Computed values

crystal, symmetry, functional, ΔE_f [eV/atom]
monoclinic S5 Se1 Sr6, No. 12, DFT (PBEsol), -2.2